Simulation summary

PET-MAD-S 1.6 (machine-learned potential) predicts that CdAgCu (Imma) has a ΔE_f of 0.1 eV per atom.